First-principles data

Task: estimate the r²SCAN-D4//ωB97X-D3(BJ) result for the gas-phase ion-pair dissociation e⁻ + CF₂ClI → CF₂I⁺ + Cl⁻ + e⁻ (remark: not checked against measurements).
Answer: thermochemical reaction threshold ΔE(0 K) 7.83 eV

Task: estimate the ωB97M-V//ωB97X-D3(BJ) result for the gas-phase ion-pair dissociation e⁻ + MoFCl₅ → MoCl₅⁺ + F⁻ + e⁻ (remark: not checked against measurements).
Answer: thermochemical reaction threshold ΔE(0 K) 8.64 eV